First-principles data

## LiCuHfBr6 in R3, rhombohedral, +0.75% shear deformation between [1-100] and [0001]
HSE06+D3(BJ) results
lowest Γ-point phonon frequency excluding acoustic modes (imaginary reported as negative): 42.42 cm⁻¹

## SnZnSeTe in Pmn21
rVV10 results
remark: without LO-TO splitting
ω_max(Γ): 230 cm⁻¹

## BaCuZn3 in I4mm, tetragonal
DFT (PBEsol) results
lowest Γ-point phonon frequency excluding acoustic modes (imaginary reported as negative): 69.57 cm⁻¹

## Sr2Cu2HfSe5 in C2/m, monoclinic
Hartree-Fock results
theoretical smallest valence-to-conduction band gap at the same k-point: 6.590 eV

## SbSeCl in P3m1, trigonal
r²SCAN+D3(BJ) results
lowest Γ-point phonon frequency excluding acoustic modes (imaginary reported as negative): 86.35 cm⁻¹

## YSbOS2 in P4/nmm, tetragonal
MACE-MPA-0+D3(BJ) (machine-learned potential) results
C44: 13.67 GPa
Poisson's ratio (Hill): 0.300

## Al3NPAs in Imm2, orthorhombic
r²SCANh results
theoretical bandgap energy: 1.37 eV

## MgZrN2 in R-3m, rhombohedral, -1% biaxial strain parallel to (0001)
DFT (PBEsol) results
remark: without LO-TO splitting
ω_max(Γ): 638 cm⁻¹

## MgBeZnTe3 in Imm2
HSE12s results
highest Gamma-point phonon wavenumber of the calculated cell: 459.5 cm⁻¹

## CoPtCu10 in C2/m, monoclinic, at 1.5 gigapascals
HSE06 hybrid DFT results
theoretical bandgap energy: 0.00 eV

## Ta2Mn2Ir3Rh in Fmmm, orthorhombic
MACE-MPA-0 (machine-learned potential) results
enthalpy of formation: -0.53 eV atom⁻¹

## BeZn5SSe5 in Pm, at 0.5 GPa
r2SCAN meta-GGA results
remark: without LO-TO splitting
ω_max(Γ): 478 cm⁻¹

## ordered CdTe0.5Se0.5 in P-4m2, tetragonal
DFT (PBEsol) results
theoretical density: 5.739 g/cc
average nearest-neighbor distance: 2.696 Å
Te–neighbour distance averaged over the 4 closest atoms: 2.793 Å
Se–neighbour distance averaged over the 4 closest atoms: 2.663 Å

## ordered ZnS0.25Se0.75 in P3m1, trigonal, -1% biaxial strain parallel to (0001)
DFT (PBEsol) results
mean atomic volume: 21.3 Å^3/atom

## Sc3InGa2N6 in Pmmm, orthorhombic
HSE06 hybrid DFT results
mean atomic volume: 11.0 Å^3/atom

## CsCl-type YAl
r2SCAN meta-GGA results
unit cell dimension a: 3.601 Å
theoretical density: 4.120 g/cc
average nearest-neighbor distance: 3.119 Å
Y–neighbour distance averaged over the 8 closest atoms: 3.119 Å
lab value: a = 3.754 Å (CsCl type, 298 K); YAl (Cmcm): density = 3.921 g/cm³ (X-ray density)